First-principles data

Au1 Ga1 Li2 (space group F-43m) | DFT-LDA | DOS near E<sub>F</sub> (about ±0.4 eV): 0.284 states/eV per atom
HfMoC (space group P3m1), neutral Hf vacancy, 27-atom cell | DFT-LDA (remark: doubtful: the average over energy may be far from the value at the Fermi level itself, and can even change the other way) | DOS near E<sub>F</sub> (about ±0.4 eV): 0.641 states/eV per atom